r2SCAN+rVV10 gives wurtzite-type GaN with calcium substituted on 16.7% and zirconium on 16.7% of the cation sites (zero pressure, one Ga32Ca8Zr8N48 SQS) a Bader charge of Ga (average) of 1.63 e, a Bader charge of Ca (average) of 1.45 e, a Bader charge of Zr (average) of 2.27 e and a Bader charge of N (average) of -1.71 e.
PBE0-D3(BJ) predicts that the gas-phase reaction GeCl3(NHtBu) → GeCl3 + NHtBu (remark: not checked against measurements) has a bond-breaking enthalpy at 298 K of 315.0 kJ mol⁻¹ and a ΔrS(298 K, 1 bar) of 195 J/(mol K).
r2SCAN with semicore states predicts that an O atom (bonded to 2 In and 1 Ga at 1.81 to 2.12 Å) in a-InGaO (In:Ga = 2:1) (pristine structure from quench run 1) (remark: such values missed their lab check; a learned potential made the glass) has a NQCC C_Q for ¹⁷O of 5.39 MHz.
RPBE ΔSCF on r2SCAN+rVV10 geometries gives a C atom (in C2H5; bonded to 2 H and C, and to 2 Ru of the surface) of the adsorbed product of the step ZnEt2 → ZnEt* + Et* on Ru(0001), with a quarter layer of O in hcp hollows (2×2) (coverage 0.99 per nm²) (remark: not checked against measurements; the product may have lower forms) a C 1s binding energy shift relative to C bonded to 3 H and C in gas-phase diethylzinc, after adding the work function of the adsorbate-free surface of -1.45 eV.
ωB97M-V//ωB97X-D3(BJ) gives anion fragmentation (B(OH)2⁻ → B(OH) + OH⁻, gas phase) (remark: not checked against measurements) a dissociation energy D_0 of 2.92 eV.
DFT (r2SCAN) gives the F dopant at the O site of amorphous In-Zn-O with cation ratio In:Zn = 1:2 (Q = +1, fluoride ion, CN = 3, r(Zn–F) = 1.99 Å, r(In–F) = 2.13/2.26 Å) (remark: a learned potential made the glass) a highest harmonic wavenumber of the defect with the host atoms frozen of 401 cm⁻¹ and a net Bader charge of that fluorine atom of -0.79 e.
r2SCAN+rVV10 gives the reaction N-H* + MoCl5 → N-MoCl4* + HCl (first ligand exchange) on β-Si3N4(0001) with 6.0 NH2 and 6.0 NH per nm² (1.50 nm² cell) (remark: not checked against measurements; includes a rearrangement after desorption; other bonds change too) an energy of desorption of the gaseous product of -0.70 eV.
LAK on r2SCAN geometries predicts that a Ga atom (bonded to 4 O; 3.16 Å from the defect) at an O vacancy (charge 0; the missing O was bonded to 3 Ga; nearest metals Ga at 1.3 Å, Ga at 1.7 Å, Ga at 3.0 Å, Ga at 3.2 Å and Ga at 3.3 Å) in amorphous Ga2O3 (remark: such values missed their lab check; a learned potential made the glass; includes a lasting rearrangement of the glass) has a ⁷¹Ga quadrupolar coupling constant C_Q of 19.1 MHz.
r2SCAN-D4//PBE0-D3(BJ) predicts that the gas-phase reaction Zr(MeCp)2Me(OMe) + H2O → Zr(MeCp)2Me(OH) + MeOH (remark: not checked against measurements) has a ΔH_rxn at 298 K of 10.9 kJ mol⁻¹.
PBEsol on r2SCAN geometries gives Si at an W site in a-WSi2 (arithmetic mean over sites) (remark: not checked against measurements; a learned potential made the glass; the glass settled further at some sites; sites were chosen for an easy hop of the host's atom) a migration energy for exchange with a neighbouring W vacancy of 0.95 eV.
transition-state theory on rev-vdW-DF2//r2SCAN+rVV10 predicts that the reaction SiH3CH3(g) → SiH3* + CH3* (dissociative adsorption) at the two atoms of one dimer (bare Si and bare Si) on otherwise saturated Cl/Si(001)-(2×1) surface (2.36 nm² supercell) (remark: r2SCAN+rVV10 missed its lab check on barriers; a higher saddle may lie on the way) has a log10 of the rate constant (s⁻¹) for reaction from the adsorbed state at 800 °C of 6.2 and a log10 of the rate constant (s⁻¹) for reaction from the adsorbed state at 1000 °C of 7.1.
transition-state theory on r2SCAN+rVV10 gives the etch step (*O)3Hf(OH) + HF(g) + H2O(g) → (*O)3HfF + H2O(g) + H2O(g) (HF replacing OH, with H2O as the proton's relay; Hf in place of the reacting Si atom) on α-cristobalite SiO2(101) surface with 4.9 single silanols/nm² (1.63 nm² surface cell) (remark: this method missed its lab check on barriers; a barrierless path may exist; the products lie above the transition state; the saddle may be that of another motion) a log10 of the rate constant of crossing the barrier in s⁻¹ (from an intermediate, 25 °C) of 1.5, a log10 of the rate constant of crossing the barrier in s⁻¹ (from an intermediate, 250 °C) of 6.8 and a log10 of the rate constant of crossing the barrier in s⁻¹ (from an intermediate, 600 °C) of 9.6.
hybrid DFT (HSE06) gives Ru_i in monoclinic hafnia [P21/c] (charge -1, spin 1/2, about C1 symmetry, nucleus: O with 3 Hf at 2.03 to 2.12 Å, 2.85 Å from the atom with the most spin) (remark: this charge is never the stable one) a ¹⁷O isotropic hyperfine coupling constant of -17.4 MHz, an anisotropic part b of the ¹⁷O hyperfine interaction (A∥ = a_iso + 2b) of -6.01 MHz, a ¹⁷O CQ of -0.74 MHz, an electric field gradient asymmetry parameter of 0.86, a Voronoi spin population of the atom of 0.047 electrons and a local s-channel spin population (PAW-sphere projection) of 0.002 electrons.
r2SCAN+rVV10//rev-vdW-DF2 predicts that the elementary step SiH2Br* + * → SiH2* + Br* on TaSi2(10-12) with Si termination (remark: not checked against measurements) has a reaction energy at infinite separation of the adsorbed species of -0.57 eV.
B3LYP-D4/C-PCM gives the first transition state in the aqueous cleavage of the Si-N bond of Si(NH2)2F-NHSiH3 (a cluster model of silicon nitride) by HO2⁻ (keeping its O-O bond) (3 further explicit waters, etchant at 1 mol/L, associative path; at this point: Si-O forms) a d(Si–N) for the bond to the leaving group of 1.709 Å, a magnitude of the imaginary vibrational frequency of 50 cm⁻¹, an interatomic distance r(Si-O) for the developing bond of 2.796 Å and an angle θ between the incipient bond and the bond to the leaving group (LG) of 78 °.
hybrid DFT (HSE06) predicts that Si_i in zincblende Si0.5Ge0.5 [F-43m] (ordered alloy, lowest-energy configuration for each charge state) (remark: not checked against measurements) has a P_min (q = 0), lowest principal value of the elastic dipole tensor Pij (P > 0 for expansion) of 3.6 eV, a median of the three elastic dipole tensor eigenvalues for the defect with charge 0 (positive when the crystal tends to expand) of 6.4 eV and a largest eigenvalue of the defect force-dipole tensor at charge 0 (positive when the defect expands the lattice) of 13.9 eV.